Calculated properties

BiRh3Te2 [Cmcm] was studied in r2SCAN+rVV10, where its G-modulus equals 44 GPa and its Young's modulus E equals 118 GPa. ThGeTe [Imm2] was studied in DFT-r2SCAN, where its G-modulus equals 46 GPa and its Young's modulus E equals 116 GPa. Within DFT-r2SCAN, Ba2RuO6 [Fm-3m] is found to have a G-modulus of 25 GPa and a Young's modulus E of 66 GPa. Within r2SCAN+rVV10, Rb2CdZnH2Te2 [Pna21] is found to have a G-modulus of 15 GPa and a Young's modulus E of 37 GPa. CuMg4O5 [I4/m] was studied in r2SCAN+rVV10, where its G-modulus equals 115 GPa and its Young's modulus E equals 282 GPa. cubic Laves phase LaIr2 was studied in DFT-r2SCAN, where its G-modulus equals 68 GPa and its Young's modulus E equals 182 GPa. W2P [P21/m] was studied in DFT-r2SCAN, where its G-modulus equals 146 GPa and its Young's modulus E equals 374 GPa. Ni3SnBi [Pnma] was studied in r2SCAN+rVV10, where its G-modulus equals 52 GPa and its Young's modulus E equals 138 GPa. Within DFT-r2SCAN, Nb4CoGa [Pm] is found to have a G-modulus of 82 GPa and a Young's modulus E of 213 GPa. Co5Ir [P-3m1] was studied in DFT-r2SCAN, where its G-modulus equals 119 GPa and its Young's modulus E equals 306 GPa. In4As3P [P-43m] was studied in r2SCAN+rVV10, where its G-modulus equals 30 GPa and its Young's modulus E equals 77 GPa. Ti5Ga2 [Imma] was studied in DFT-PBEsol, where its G-modulus equals 62 GPa and its Young's modulus E equals 161 GPa.